compound	case	functional	remark	distance from C to its nearest bonded F neighbour [Å]	longest C–F bond length [Å]	d(C–C) [Å]	z − z(top heavy atom of the adsorbate-free surface) [Å]
amorphous Al₂O₃ with a surface OH density of 7.2 nm⁻²	C atom (in a molecule with no bond to the surface; bonded to 2 F and 2 C; one of 4 alike) of intact adsorbed octafluorocyclobutane, coverage 0.90 per nm²	r2SCAN+rVV10	one small patch, and a learned potential made the glass; the surface is metastable, as it has a lower form; a bond of the surface opens	1.33	1.35	1.57	1.7